formula  space group  functional  absolute value of the spin moment μ_S at the Cr site (SOC included) [μ_B]
CrTa2O6  P-1  r²SCAN+U  3.04